Q: What does DFT-r2SCAN give for CaNi₂PH (space group Cmcm, orthorhombic)?
A: The nearest-neighbour Ni–H distance is 1.79 Å, the nearest-neighbour Ni–P distance is 2.25 Å and the nearest-neighbour Ca–H distance is 2.50 Å.